Simulation summary

When monoclinic tricalcium dinitride (C2/m) is calculated with r2SCAN shifted to the HSE06 gap, the theoretical absorption onset relative to the band gap is 0.51 eV, the optical absorption edge at 10 μm⁻¹ (direct transitions only) is 3.23 eV, the direct optical absorption coefficient α at λ = 589 nm is 0.00 per μm and the ideal solar cell efficiency η (thickness L = 0.5 μm, direct absorption) is 4.7 %.
When monoclinic C₁₀H₁₃N₃O₃ (P2₁) is calculated with r2SCAN+rVV10 shifted to the HSE06 gap, the theoretical absorption onset relative to the band gap is 0.02 eV, the optical absorption edge at 10 μm⁻¹ (direct transitions only) is 2.54 eV, the direct optical absorption coefficient α at λ = 589 nm is 0.00 per μm and the ideal solar cell efficiency η (thickness L = 0.5 μm, direct absorption) is 9.6 %.
We ran r2SCAN+rVV10 shifted to the HSE06 gap on orthorhombic BaGdAgSe₃ (Cmcm) and found that its theoretical absorption onset relative to the band gap is 0.44 eV, its optical absorption edge at 10 μm⁻¹ (direct transitions only) is 3.21 eV, its direct optical absorption coefficient α at λ = 589 nm is 0.00 per μm and its ideal solar cell efficiency η (thickness L = 0.5 μm, direct absorption) is 9.1 %.
We ran r2SCAN shifted to the HSE06 gap on rhombohedral Na₃LiZr₃Se₈ (R3̄m) and found that its theoretical absorption onset relative to the band gap is 0.12 eV, its optical absorption edge at 10 μm⁻¹ (direct transitions only) is 2.51 eV, its direct optical absorption coefficient α at λ = 589 nm is 6.0 per μm and its ideal solar cell efficiency η (thickness L = 0.5 μm, direct absorption) is 29.2 %.
When monoclinic Ag₂Hg₂US₆ (C2/m) is calculated with r2SCAN+rVV10 shifted to the HSE06 gap, the theoretical absorption onset relative to the band gap is 0.04 eV, the optical absorption edge at 10 μm⁻¹ (direct transitions only) is 1.66 eV, the direct optical absorption coefficient α at λ = 589 nm is 26 per μm and the ideal solar cell efficiency η (thickness L = 0.5 μm, direct absorption) is 29.4 %.
When tetragonal ZnGaAlTe₄ (I4̄) is calculated with r2SCAN shifted to the HSE06 gap + spin-orbit coupling, the theoretical absorption onset relative to the band gap is 0.37 eV, the optical absorption edge at 10 μm⁻¹ (direct transitions only) is 2.61 eV, the direct optical absorption coefficient α at λ = 589 nm is 2.0 per μm and the ideal solar cell efficiency η (thickness L = 0.5 μm, direct absorption) is 19.2 %.
When MgFeF6 (P-1) is calculated with r2SCAN+U shifted to the HSE06 gap, the theoretical absorption onset relative to the band gap is 0.74 eV, the optical absorption edge at 10 μm⁻¹ (direct transitions only) is 3.03 eV, the direct optical absorption coefficient α at λ = 589 nm is 0.00 per μm and the ideal solar cell efficiency η (thickness L = 0.5 μm, direct absorption) is 4.6 %.
We ran r2SCAN shifted to the HSE06 gap on tetragonal NaAgBi₂S₄ (I4̄m2) and found that its theoretical absorption onset relative to the band gap is 0.03 eV, its optical absorption edge at 10 μm⁻¹ (direct transitions only) is 1.35 eV, its direct optical absorption coefficient α at λ = 589 nm is 32 per μm and its ideal solar cell efficiency η (thickness L = 0.5 μm, direct absorption) is 29.8 %.